Simulation summary

Compound & Symmetry & System & Functional & Remark & Result \\
\hline
Ag2ScBO4 & I-4, no. 82 & - & HSE06+BSE & - & electron–hole binding energy of the lowest direct excitonic state 0.440 eV; first bright exciton energy E_X 2.414 eV \\
ScZr4Al & Cmmm, no. 65 & - & DFT-r2SCAN & - & bulk modulus 87 GPa \\
CuIn2AsSe2 & I-4m2, no. 119 & (001)-plane biaxial strain: -3% & DFT-r2SCAN & without LO-TO splitting & ω_max(Γ) 233 cm-1 \\
W2Mo4Co3Ru & Amm2 & - & DFT-PBEsol & doubtful & spin polarization around the Fermi energy -10.70 %; highest phonon frequency at q = 0 for the cell used in the calculation 252.7 cm-1 \\
MoN2F4 & P-1 & at 4 GPa & rVV10 & - & volume 13.4 Å3/atom \\
Gd3Cu2AgO6 & C2/m & - & DD-RSH-CAM & - & magnetic moment 1.75 μ_B/atom \\
ZnAl6SnN8 & P-42m & - & PET-OMat-S (machine-learned potential) & - & bulk modulus 174 GPa \\
Sm2ZnAl & P4/mmm, no. 123 & - & DFT-PBEsol & - & stiffness matrix element C12 34.53 GPa; stiffness matrix element C13 37.96 GPa; stiffness matrix element C33 59.08 GPa; stiffness matrix element C44 46.28 GPa; largest atomic spin magnetic moment 5.650 Bohr magnetons; Poisson's ratio ν_H in the Hill approximation 0.250 \\
Co2Sn2Si & P-3m1, no. 164 & - & MACE-MPA-0 (machine-learned potential) & without LO-TO splitting & ω_max(Γ) 313 cm-1 \\
Ta3Co2Cu & P-3m1, no. 164 & - & DFT (LDA) & - & theoretical band gap 0.00 eV \\
WIr2Si2 & P-3m1, no. 164 & - & DFT-PBEsol & - & stiffness matrix element C33 301.9 GPa; stiffness matrix element C44 49.77 GPa; intraband plasma frequency ω_p (isotropic average) 5.670 eV; basal-plane Drude plasma energy ħω_p 5.726 eV; intraband plasma frequency ω_p (E ∥ c) 5.559 eV; ρ × λ (directional average) 8.993 10⁻¹⁶ Ω m² \\
LaYAg2 & Fm-3m, no. 225 & - & DFT-PBEsol & - & mean density of states in a window of roughly ±0.2 eV centred on E_F 0.877 states/eV per atom; mean Fermi speed 3.293 10⁵ m/s; G_VRH 20.32 GPa; VRH-averaged elastic modulus E 55.22 GPa; stiffness matrix element C11 84.88 GPa; stiffness matrix element C12 55.51 GPa \\